Calculated properties

MgO (magnesia), complex formed by a substitutional B impurity at the Mg site and a substitutional Na impurity at the Mg site (BMg–NaMg), charge +1, spin 1/2, about C1 symmetry, nucleus: Mg with 6 O at 2.02 to 2.12 Å, 2.11 Å from the atom with the most spin / r2SCAN on HSE06 geometries (remark: the isotropic part lacks core polarization) / isotropic HFCC of magnesium-25: 4.27 MHz / ²⁵Mg axial hyperfine parameter b (A∥ = a + 2b): -0.66 MHz